According to r2SCAN+rVV10, Ba3BrTl [P21/m] has a Tl local moment of -0.15 Bohr magnetons.
At the r2SCAN level, Au4Pd4Pt [I4/mmm] shows an electron occupation of the 4d subshell per palladium atom of 9.4, an occupied Pd 4d band center relative to the Fermi level of -2.20 eV, an electron occupation of the 5d subshell per platinum atom of 9.1, an occupied Pt 5d band center relative to the Fermi level of -2.53 eV, an electron occupation of the 5d subshell per gold atom of 9.7 and an occupied Au 5d band center relative to the Fermi level of -4.01 eV.